With PBE, we obtain for rhombohedral Sc2In2AlN5 (R3m) an electron effective mass of 0.60 m₀. With rVV10, we obtain for monoclinic CrMo3O12 (Pm) (remark: doubtful: the k-points may have missed a band edge, or a crossing of bands) an electron effective mass of 1.53 m₀. With PBE, we obtain for orthorhombic LiAg3O2 (Ibam) (strained +2.25% in shear between [010] and [001]) an electron effective mass of 1.40 m₀. Calculations on InBN2 (P3m1) with PBE yield an electron effective mass of 0.12 m₀. Calculations on rhombohedral LiSbO3 (R-3) (cell parameters taken from LiBiO3) with r2SCAN+D4 yield an electron effective mass of 0.41 m₀. Calculations on rhombohedral MnCl3 (R3) with r2SCAN+rVV10 (remark: doubtful: the gap is so narrow that the bands may be inverted) yield an electron effective mass of 3.55 m₀. Calculations on InAlP2 (R3m) (+2% biaxial strain in the (0001) plane) with r2SCAN (remark: doubtful) yield an electron effective mass of 0.14 m₀. Calculations on orthorhombic InPO4 (Pnma) with PBEsol yield an electron effective mass of 0.39 m₀.